Compound & Case & Theory & Remark & Result \\
\hline
F-doped silicon oxide (SiOF) with 7 at.% F (amorphous Si$_{36}$F$_8$O$_{68}$ model) & one triplet O2 molecule, at one cell's bottleneck, in a ring of 9 Si and 9 O atoms, centred 1.72 Å from the nearest atom of the undisturbed glass, closest contact O to F 2.45 Å & PBE0-D3(BJ) on r2SCAN+rVV10 geometries & not checked against measurements; the glass is a bond-switching model; the search can miss sites where the gas takes an electron or reacts & barrier to permeation (highest point of the easiest path through the glass, relative to the free gas) 0.89 eV; barrier to diffusion (highest point of the easiest path through the glass, relative to the lowest site) 1.10 eV \\
amorphous hydrogenated silicon carbonitride (a-SiCN:H) containing 39 at.% hydrogen (Si$_{36}$N$_{22}$C$_{28}$H$_{54}$ model) & one H2O molecule & rev-vdW-DF2 on r2SCAN+rVV10 geometries & not checked against measurements; the glass is a bond-switching model; for the intact gas, which may also react with the glass & barrier to permeation (highest point of the easiest path through the glass, relative to the free gas, median over 5 cells) 0.09 eV; barrier to diffusion (highest point of the easiest path through the glass, relative to the lowest site, median over 5 cells) 0.68 eV \\
CH$_2$-bridged OSG (SiCOH) with CH$_2$ at 25% of the bridging sites (modeled as Si$_{32}$C$_{16}$O$_{48}$H$_{32}$) & one He atom, at one cell's bottleneck, in a ring of 7 Si and 7 O atoms, centred 2.46 Å from the nearest atom of the undisturbed glass, closest contact He to O 2.52 Å & r2SCAN on r2SCAN+rVV10 geometries & not checked against measurements; the glass is a bond-switching model & barrier to permeation (highest point of the easiest path through the glass, relative to the free gas) 0.12 eV; barrier to diffusion (highest point of the easiest path through the glass, relative to the lowest site) 0.12 eV \\
a-Si:H (10% H, H$_{12}$Si$_{108}$ cell) & one CO molecule, at one cell's bottleneck, in a ring of 16 Si atoms, centred 1.37 Å from the nearest atom of the undisturbed glass, closest contact C to H 1.89 Å & r2SCAN+rVV10 & not checked against measurements; a learned potential made the glass; for the intact gas, which may also react with the glass & barrier to permeation (highest point of the easiest path through the glass, relative to the free gas) 1.51 eV; barrier to diffusion (highest point of the easiest path through the glass, relative to the lowest site) 1.46 eV; zero-point correction to the barrier to permeation 0.05 eV \\